Q: What does r2SCAN+rVV10 give for K₃Nd₄InTe₈ in #166?
A: The elastic shear modulus is 19 GPa and the elastic modulus is 48 GPa.

Task: estimate the DFT (PBEsol) result for MgSc₃N₄ in #221.
Answer: formation energy from the elements -1.58 eV/atom

Q: What does r2SCAN+rVV10 give for Tl₂PdAs₄Se₆S₂(010) in #12 (remark: perhaps lowered by a distortion)?
A: The γ_surf is 0.33 J m-2.

Task: estimate the DFT (r2SCAN) result for BaCa(O2)2 in P-1.
Answer: D_calc 4.43 g cm⁻³, formation energy with respect to competing phases 72 meV atom⁻¹ and cohesive energy of the solid 4.63 eV/atom

Q: What does DFT (r2SCAN) give for a (011) slab of aragonite (CaCO₃)?
A: The γ_surf is 0.56 J m-2.
Experiment gives CaCO3 (R-3c) a surface energy of 0.23 J/m² (single crystal, solid-vapour).

Task: estimate the DFT (r2SCAN) result for B₂AsP in #122.
Answer: D_calc 4.19 g cm⁻³, formation energy with respect to competing phases 19 meV atom⁻¹ and cohesive energy of the solid 4.93 eV/atom

Task: estimate the r2SCAN+U result for Bi₂MnTiO₆ in #1.
Answer: D_calc 7.03 g cm⁻³

Q: What does DFT (r2SCAN) give for YZrNbB₆ in #160?
A: The minimum over directions of the r2SCAN phonon-limited resistivity ρ at 300 K is 9.33 μΩ cm, the ratio of the largest to the smallest principal resistivity calculated with r2SCAN is 1.03, the electrical resistivity due to phonon scattering at 77 K, calculated with Ziman's formula and the r2SCAN functional is 0.60 μΩ cm, the temperature coefficient of the phonon-limited resistivity at 300 K in r2SCAN is 0.485 % per K, the τ_Drude (300 K, r2SCAN) is 43.1 fs and the ħω_p (r²SCAN) is 3.47 eV.

Q: What does DFT (r2SCAN) give for FeAl(102) in #123?
A: The work function Φ is 4.39 eV.

Q: What does r2SCAN+rVV10 give for SnMoO₂S₂ in #156?
A: The formation energy from the elements is -1.36 eV/atom.

Task: estimate the DFT (PBEsol) result for Ge₄S₅ in #164.
Answer: calculated Eg 0.00 eV

Q: What does full matrix elements in PBEsol, on HSE06's bands give for TmBiO3 in R3c?
A: The electron mobility calculated with full electron–phonon matrix elements is 27 cm2/V·s.